Calculated properties

| compound | case | theory | remark | (0/-1) charge transition level above the VBM of amorphous InGaZn4O7 [eV] |
|---|---|---|---|---|
| near-interface La_Hf in an a-HfO2/a-InGaZn4O7 stack | 5-coordinated site (all O) in amorphous HfO2, 0.8 Å away from interface 1 | HISS | one site in one model; a metastable level in HSE06; the same calculation in HSE06 missed its lab check | 1.55 |